Simulation summary

At the DFT-r2SCAN level, the Y3Zr2N4 (0001) surface in P-3m1, No. 164 (remark: on (0001), next to Y) shows a DFT-r2SCAN energy of side-by-side H2O dissociation products of -3.73 eV.
According to r2SCAN+rVV10, CdAsP in P41212, No. 92 has a bulk modulus B of 58 GPa.
At the r2SCAN+rVV10 level, the (10-12) surface of Sc4SbS3 in P63/mmc shows a workfunction of 3.69 eV.
At the r2SCANh level, Sr16Ge15SiO48 in Fm-3m, No. 225 shows a calculated energy gap including spin-orbit interaction of 2.08 eV, a volumetric mass density of 6.31 g/cm3 and an energy relative to competing phases of 94 meV per atom.
At the DFT-HSE06 level, SbP3O9 in Cc, No. 9 shows a calculated band-gap energy of 6.05 eV.
According to DFT-r2SCAN, Rh3Cu2 in R-3m, No. 166 has a ΔHf of 0.05 eV per atom.
According to DFT-r2SCAN, Sr3GeO in Pnma has a modulus of rigidity (G) of 36 GPa and a modulus of elasticity of 86 GPa.
According to a search for surface states (r2SCAN), aragonite CaCO3 in Pnma, No. 62 (remark: may differ on a face or cut of like energy) has a calculated extension of empty surface states into the gap from the conduction band edge of 0.03 eV, a calculated band gap narrowing due to occupied surface states of 0.22 eV and a calculated energy range of the band gap covered by surface states of 0.25 eV.